Simulation summary

crystal & system & functional & remark & result \\
\hline
O vacancy close to the GaN(11̄00)/SiO₂ interface & z = 4.3 Å into a-SiO₂ (z = 0 at interface 2), bonding neighbors: 2 Si & DFT-HSE06 & one site in one model; not converged with the cell's size; this method missed its lab check & trap energy E_T − E_V for the +2/0 transition, with respect to the GaN valence band 2.31 eV; E_c − E(+2/0), GaN 0.90 eV; trap energy E_T − E_V for the +2/0 transition, with respect to the a-SiO₂ valence band 3.44 eV; E_c − E(+2/0), amorphous SiO₂ 4.03 eV \\
Si dangling bond (backed by three N) with P in place of the Si near the interface of Si3N4 on the polar faces of GaN & interface 2, GaN (0001̄) (N face)/amorphous Si₃N₄, d = 1.0 Å into the Si₃N₄ & HISS & one site in one model; one charge is only metastable; the glass itself may hold the carrier; the same calculation in HSE06 missed its lab check & trap energy E_T − E_V for the -1/-2 transition, with respect to the GaN valence band 4.49 eV \\